Calculated properties

Task: estimate the r2SCAN with HSE06 band edges result for a Li-on-Hf substitution in ZrHfO4 (space group P2_1, monoclinic) (ordered phase of the alloy) (remark: a further charge may be stable).
Answer: upper limit of the stable charge-state range 1 e and lowest stable charge state q -3 e

Task: estimate the HSE06 at r2SCAN's lattice result for Na at an interstitial site in alpha-quartz SiO2 (charge +1, C1 but nearly C2 symmetry, atom: the defect's Na, with 6 O as neighbours).
Answer: Einstein frequency along the stiffest axis (all other atoms fixed) 394 cm^-1

Q: What does r2SCAN meta-GGA give for an O atom (bonded to 2 In and 1 Ga at 1.82 to 2.17 Å) in amorphous In-Ga oxide (In:Ga = 2:1) (defect-free, quenched sample 3) (remark: such values missed their lab check; a learned potential made the glass)?
A: The ¹⁷O NMR quadrupolar coupling parameter C_Q is 4.52 MHz and the electric-field-gradient (EFG) asymmetry η is 0.32.

Q: What does r2SCAN on HSE06 geometries give for a missing B atom neighboring an O-on-N substitution in c-BN (charge +1, spin 3/2, about C3v symmetry, nucleus: B with 4 N at 1.53 to 1.57 Å, 1.53 Å from the atom with the most spin, mean of 6 alike) (remark: a state with opposed spins is lower; not HSE06's ground state; in a test radical the isotropic part was over 25% off the all-electron value)?
A: The isotropic ¹¹B hyperfine coupling constant is -8.28 MHz and the b(¹¹B) (A∥ = a + 2b) is 1.00 MHz.

Task: estimate the harmonic transition-state theory on rev-vdW-DF2 result for the splitting of surface-bound CH3CH2I into surface-bound CH2CH2I and H on the iridium (111) surface already carrying 1.9 cyclopentadienyl ligands per square nanometer (cell cross-section 1.61 nm^2) (remark: this method missed its lab check on clean surfaces' barriers; the layer has a lower arrangement that the search missed; further bonds break past the saddle).
Answer: log10 of the forward rate constant in s⁻¹ at 200 °C 11.0, log10 of the forward rate constant in s⁻¹ at 300 °C 11.3, log10 of the forward rate constant in s⁻¹ at 400 °C 11.6 and log10 of the reverse reaction rate per site in s⁻¹ at unit coverages and 300 °C 10.1

Q: What does r2SCAN + one-dimensional multiphonon theory with HSE06 coupling give for P on O's site in wurtzite ZnO (space group P63mc) (net spin 1 μB at charge +4 and 0 μB at charge +3) (remark: it has rearranged away from the named sites; one charge is never the lowest (negative U); the same atoms are lower as another defect; an unsure charge correction; one vibration describes it poorly; one charge would lose its carrier to a band; from an extrapolated curve; near or past the s-wave limit, so it only shows fast capture; depends on where the coupling is taken; such values missed their lab check badly, and real capture can be far faster)?
A: The direct non-radiative multiphonon capture cross-section for electrons at 300 K, defect initially in charge state +4 is 6.4e-13 cm².

Task: estimate the LC-ωPBE-D3(BJ)/SMD//B3LYP-D4 with no outer waters result for the aqueous conversion of [Sn(C10H12N2O8)(H2O)2] (square antiprismatic, singlet, ligand bound by 2 amine N and 4 carboxyl O) to [Sn(C10H12N2O8)(H2O)] (pentagonal bipyramidal, singlet, ligand bound by 2 amine N and 4 carboxyl O) (balanced by liquid water; ligand, in any protonation state: ethylenediaminetetraacetate) (remark: not checked against measurements).
Answer: standard-state Gibbs free energy change (25 °C) -28.3 kJ/mol

Q: What does HSE06 hybrid DFT give for Si at an interstitial site in Zn7MgSe8 (space group F-43m, cubic) (ordered phase of the alloy) (remark: a lower state may be missing; the guest may have taken a host atom's site; a further charge may be stable; this method missed its lab check)?
A: The upper limit of the stable charge-state range is 4 e.

Task: estimate the HSE06 hybrid DFT result for a Si-on-Zr substitution neighboring a C-on-O substitution in monoclinic ZrO2 (space group P2_1/c, monoclinic) (charge -1, spin 1/2, on the O site with 4 Zr at a mean 2.21 Å, about C1 symmetry, nucleus: O with 3 Zr at 2.07 to 2.13 Å, 2.58 Å from the atom with the most spin) (remark: this charge is never the stable one).
Answer: ¹⁷O A-tensor eigenvalue of smallest magnitude -15.6 MHz, principal component of A(¹⁷O) with the second-largest magnitude -15.9 MHz, ¹⁷O A-tensor eigenvalue of largest magnitude -50.1 MHz and core-polarisation term of the isotropic ¹⁷O HFCC 9.24 MHz

Task: estimate the LAK ΔSCF on r2SCAN geometries result for a Zn atom (with a share of the trapped electrons; neighbours O at 1.94 and 2.10 Å; H at 1.89 Å; nearest metal Zn at 2.47 Å; 1.53 Å from the defect) at an O vacancy holding one H (charge -1; as H on metal; the missing O was bonded to 1 In and 3 Zn; nearest metals Zn at 1.5 Å, Zn at 1.9 Å, In at 2.2 Å, Zn at 2.7 Å and Zn at 2.9 Å) in amorphous In-Zn oxide (In:Zn = 1:3) (remark: not checked against measurements; a learned potential made the glass; it may ionize in a larger cell; metals trap two of the electrons, and in HSE06 such forms are almost never as stable as charge +1; without the cell's charged background, about 0.2 eV higher per unit of positive charge).
Answer: Zn 2p BE shift vs. mean Zn BE of the defect-free film 0.19 eV

Q: What does DD-PBE0 on HSE06 geometries give for H at an interstitial site neighboring an Y-on-Hf substitution in monoclinic HfO2 (space group P2_1/c, monoclinic) (charge -1, spin 1/2, about C1 symmetry, nucleus: Hf with 7 O at 2.05 to 2.23 Å, 3.34 Å from the atom with the most spin) (remark: this charge is never the stable one)?
A: The integrated spin magnetization in the atom's Voronoi volume is 0.032 electrons.

Q: What does HSE06 ΔSCF on r2SCAN geometries give for a Zn atom (with a share of the trapped electrons; neighbours O at 1.99, 2.10 and 2.35 Å; nearest metal Ga at 2.37 Å; 3.24 Å from the defect) at an O vacancy holding one H (charge -1; as H on metal; the missing O was bonded to 2 Ga and 2 Zn; nearest metals Ga at 1.6 Å, Ga at 2.1 Å, Zn at 2.4 Å, Zn at 3.3 Å and Zn at 3.4 Å) in amorphous oxide of Ga and Zn in the atomic ratio 2:1 (remark: not checked against measurements; a learned potential made the glass; metals trap two of the electrons; includes a lasting rearrangement of the glass; without the cell's charged background, about 0.2 eV higher per unit of positive charge)?
A: The Zn 2p BE shift vs. mean Zn BE of the defect-free film is 0.01 eV.

Q: What does r2SCAN meta-GGA give for InAs (space group F-43m, cubic) (stretched equally in all directions within (111), thickness unconstrained)?
A: The average in-plane true stress at 24% biaxial strain is 9.93 GPa and the average in-plane true stress at 26% biaxial strain is 9.74 GPa.

Q: What does binary-encounter-Bethe (BEB) theory on G0W0 levels//ωB97X-D3(BJ) give for gaseous ZnMe(iBu) (name: isobutyl(methyl)zinc) (remark: not checked against measurements)?
A: The electron energy at the ionization cross section maximum is 76 eV.

Task: estimate the ωB97M-V//ωB97X-D3(BJ) result for the gas-phase ligand exchange Pt(CH3)2(cod) + TiCl4 ⟶ Pt(CH3)Cl(cod) + Ti(CH3)Cl3 (cod: 1,5-cyclooctadiene) (remark: not checked against measurements).
Answer: ΔH‡(298 K) relative to separated reactants on the singlet surface 58.5 kJ/mol

Task: estimate the rev-vdW-DF2 result for Zn_3 on single-layer MoS2 (most stable structure located, not reacted with the substrate) (remark: the same calculation in r2SCAN+rVV10 missed its lab check).
Answer: energy gain per atom on clustering of isolated adatoms (positive if clustering is favorable) 0.14 eV, detachment energy of one atom to an isolated adatom 0.32 eV, excess energy per atom relative to the bulk metal 0.80 eV and cohesive energy per atom of the adsorbed cluster, including its bonding to the surface, vs. free atoms (positive = bound) 0.30 eV